Calculated properties

1. Ti3Nb3Al2C4 [P3m1]: PBE (remark: doubtful: it includes the strain energy of another functional's geometry) formation enthalpy -0.73 eV/atom
2. ScInAlN3 [I4mm]: PBE formation enthalpy -0.78 eV/atom
3. AgCuSn2 [P-3m1]: PBEsol formation enthalpy -0.03 eV/atom
4. PbSrZrSnO6 [P4/mmm]: PBEsol formation enthalpy -2.42 eV/atom